| Crystal | Space group | Case | Theory | Remark | Result |
|---|---|---|---|---|---|
| Ti10CuSb5 | C2 | - | BEEF-vdW | - | DOS within ~0.4 eV of EF 0.983 states/eV per atom |
| Pt₂B | P6₃/mmc | Ni_Pt, substituted fraction x = 1/16 | PBEsol+DMFT | - | maximum long-time d-shell magnetic moment in the paramagnetic phase 0.107 Bohr magnetons; largest instantaneous d-electron local moment 1.020 Bohr magnetons |
| InGa₂AlP₄ | I-4 | Ga_In (q = 0), supercell size: 40 atoms, reference: pure elements | DFT-HSE06 | doubtful: it includes the strain energy of another functional's geometry | ΔEf -0.36 eV |
| Mg₂Pt₆B | P4/mmm | V_Pt (q = 0) (14-fold site), 36 atoms/cell | DFT-HSE06 | - | DOS within ~0.4 eV of EF 0.398 states/eV per atom |
| Ca2Pt4ZnSi3 | P-4m2 | Ga substituting for Pt (site 2 of 3), 1 in 16 | optB88-vdW | doubtful: it includes the strain energy of another functional's geometry | ΔE_sub 1.17 eV |
| Y₅Au₂Sb | I4/mcm | V_Sb (q = 0), 32 atoms/cell | DFT-r2SCAN | - | DOS within ~0.4 eV of EF 0.800 states/eV per atom |
| TiMnO₄ | P2/c | (001) facet, d_slab = 7.3 Å | SevenNet-0 (machine-learned potential) | not the ground state | surface energy per unit area 0.85 J/m^2 |
| KRhTe₂ | R3m | (11-20) facet, d_slab = 8.2 Å | DFT-PBEsol | - | surface energy per unit area 0.57 J/m^2 |
| alpha-AgGaO₂ | R-3m | Hf_Ga, 25% Hf doping | DFT-r2SCAN | - | lattice constant a 3.039 Å; unit-cell edge length c 19.37 Å; average nearest-neighbor distance at the 6-coordinate dopant site 2.081 Å; volume change per atom 7.886 % |
| Fe₇B₃ | P6₃mc | Cᵢ (q = 0), 40 atoms/cell | DFT-PBEsol | - | DOS within ~0.4 eV of EF 0.839 states/eV per atom; spin polarization around the Fermi energy -16.47 %; total spin moment ms of the cell 45.93 Bohr magnetons; maximum spin magnetic moment on a single atom 1.883 Bohr magnetons |
| SrIrO4 | C2/c | (001) surface, 10.2 Å film | MGGAC | - | conduction band minimum below the vacuum level 5.46 eV |
| Sn2SiGe2 | C2/m | - | DFT-HSE06 | doubtful: it includes the strain energy of another functional's geometry | E_f 0.32 eV per atom |